DFT results

## Zr5Ni4Al (P4/m), -0.8% uniaxial strain along [110]
DFT (LDA) results
computed band gap: 0.00 eV